Compound, Case, Method, Remark, ΔE_elec of reaction [eV], Gibbs free energy of reaction at 200 °C and 1 bar partial pressure of each gas [eV], Gibbs free energy of reaction at 300 °C and 1 bar partial pressure of each gas [eV], Gibbs free energy of reaction at 400 °C and 1 bar partial pressure of each gas [eV]
the reaction Ru(acac)2(CO)2(g) + 2 BH3(g) → Ru(s) + 2 BH2OC(CH3)(CHC(CH3)(O))(g) + 1/2 C2H4(g) + CO2(g), acac: acetylacetonate, rev-vdW-DF2, "this method missed its lab check, putting depositions too far uphill", -4.14, -4.19, -4.24, -4.29
the reaction 6 MoOCl3(g) → Mo(s) + 4 MoOCl4(g) + MoO2Cl2(g), -, r2SCAN+rVV10//rev-vdW-DF2, "this method missed its lab check, putting depositions too far uphill", -0.24, 1.70, 2.09, 2.48
reaction Rh(CH2CHCH2)(CO)2(g) + 5/2 HCHO(g) → Rh(s) + CH3CHCH2(g) + 9/2 CO(g) + 2 H2(g), -, r2SCAN+rVV10//rev-vdW-DF2, "this method missed its lab check, putting depositions too far uphill", 1.85, -1.14, -1.67, -2.19
reaction Ir(MeCp)(chd)(g) → Ir(s) + chd(g) + 17/18 cyclo[C(CH2)CHCHCHCH](g) + 1/3 CH4(g), "chd: 1,3-cyclohexadiene", optB88-vdW//rev-vdW-DF2, "this method missed its lab check, putting depositions too far uphill", 0.26, -0.90, -1.12, -1.33